DFT results

crystal & case & method & remark & average F–Si ICOHP of added F bonded to 1 Si [eV] & ICOBI_avg (F–Si) for added F with 1 F–Si bonds \\
\hline
Si(111)-F surface with 1.7 nm⁻² of additional adsorbed F on top of one F per top Si atom & 1.15 nm² supercell & r²SCAN+rVV10 & a rebuilt layer, which a real surface needn't reach; from a provisional projection & -8.26 & 0.65 \\